Simulation summary

We ran HSE on Ba2 F6 Ni1 (P-3m1, trigonal) and found that its computed minimum direct energy gap is 6.60 eV.
We ran HSE on Bi1 F6 Rb1 Zn1 (P-31c, trigonal) and found that its computed minimum direct energy gap is 6.20 eV, its computed SOC-corrected band gap is 5.32 eV and its computed minimum direct band gap with spin-orbit coupling is 5.49 eV.
When C5H12CuIN2S (P-1) is calculated with HSE, the computed minimum direct energy gap is 4.45 eV, the computed SOC-corrected band gap is 4.25 eV and the computed minimum direct band gap with spin-orbit coupling is 4.43 eV.
We ran HSE on Mg1 Na2 Po2 (Ibam, orthorhombic) and found that its computed minimum direct energy gap is 1.79 eV, its computed SOC-corrected band gap is 1.06 eV and its computed minimum direct band gap with spin-orbit coupling is 1.06 eV.
We ran HSE on Au5 F21 Ho2 (P-1, triclinic) (remark: 4f levels left out) and found that its computed minimum direct energy gap is 4.02 eV, its computed SOC-corrected band gap is 3.88 eV and its computed minimum direct band gap with spin-orbit coupling is 3.88 eV.
When F3 In1 (Im-3, cubic) is calculated with r²SCAN, the computed minimum direct energy gap is 5.12 eV. Experiment gives F3 In1 (R-3c) a band gap of 8.2 eV.
We ran HSE on Cr1 F6 Fe1 Tl1 (Cc, monoclinic) and found that its computed minimum direct energy gap is 3.97 eV and its computed SOC-corrected band gap is 3.29 eV.
When C11H12OS2 (P-1) is calculated with r²SCAN+rVV10, the computed minimum direct energy gap is 2.19 eV.
We ran HSE on Ag1 Cl6 Np1 Rb1 (P-31c, trigonal) and found that its computed minimum direct energy gap is 2.87 eV.
When Fr2NaInCl6 (Fm-3m) is calculated with r²SCAN+rVV10, the computed minimum direct energy gap is 3.72 eV, the computed SOC-corrected band gap is 3.70 eV and the computed minimum direct band gap with spin-orbit coupling is 3.70 eV.
When Cu2 Ge1 K2 S4 (P2/c, monoclinic) is calculated with HSE, the computed minimum direct energy gap is 2.67 eV and the computed SOC-corrected band gap is 2.60 eV. As measured, Cu2 Ge1 K2 S4 (monoclinic) has a band gap of 2.3 eV (single crystal).
When F3 Y1 (P63/m, hexagonal) is calculated with HSE, the computed minimum direct energy gap is 10.62 eV and the computed SOC-corrected band gap is 10.43 eV.
We ran HSE on C15H12MoN2O6 (P-1, triclinic) and found that its computed minimum direct energy gap is 1.92 eV and its computed SOC-corrected band gap is 1.87 eV.
When Li3 O8 V5 (C2/m, monoclinic) is calculated with r²SCAN+U, the computed minimum direct energy gap is 0.40 eV.
We ran HSE on Fe1 Mn1 O6 Sb1 (P42nm, tetragonal) and found that its computed minimum direct energy gap is 3.12 eV and its computed SOC-corrected band gap is 2.97 eV.
When Mg5TiO4(BO3)2 (Pmc21) is calculated with HSE, the computed minimum direct energy gap is 2.19 eV and the computed SOC-corrected band gap is 2.08 eV.